With r²SCAN, we obtain for Fe₃Ni (P6₃/mmc) (remark: not the ground state) a lowest optical-branch frequency at the BZ center (negative for an imaginary mode) of -38.69 cm-1.

Calculations on ZrMoAl₆ (P4/mmm) with PBEsol+DMFT yield a maximum long-time d-shell magnetic moment in the paramagnetic phase of 0.257 μ_B, a largest instantaneous d-electron local moment of 1.714 μ_B and a quasiparticle mass enhancement 1/Z of 1.086.

With MACE-MPA-0 (machine-learned potential), we obtain for HfZr₃C₂As₂ (P3m1) a C44 of 102.7 GPa, a VRH Poisson's ratio of 0.259, a longitudinal sound speed in the polycrystalline material of 5.583 km/s, a polycrystalline shear wave velocity of 3.184 km/s and a Debye temperature from elastic constants of 415.1 K.

With optB86b-vdW, we obtain for ordered GaAs₀.₈P₀.₂ (Imm2) (remark: doubtful: it includes the strain energy of another functional's geometry) an E_f of -0.3 eV per atom.

With PBEsol, we obtain for In₃AlNSb₃ (Amm2) a lowest optical-branch frequency at the BZ center (negative for an imaginary mode) of 33.36 cm-1.

Calculations on Co₂ZrSi₂ (Fmmm) with SCAN yield a mean atomic volume of 13 Å³ per atom.

Calculations on ordered Mg₀.₇₅Zn₀.₂₅O (Imm2) with optPBE-vdW yield a mean atomic volume of 11 Å³ per atom.

Calculations on Ru₂CuAl (P4mm) with r²SCAN yield a phonon contribution to the basal-plane electrical resistivity at 300 K of 36.75 μΩ cm, a ρph(300 K) along c of 60.00 μΩ cm, an EPC constant λ of 0.363 and an electronic mean free path at T = 300 K of 8.239 nm.